DFT results

rev-vdW-DF2 predicts that Ta(NtBu)(NEtMe)3 adsorbed on bare Cu(111) (undissociated, 0.67 molecules/nm²) has a shortest bond from adsorbate Ta to surface Cu of 2.91 Å.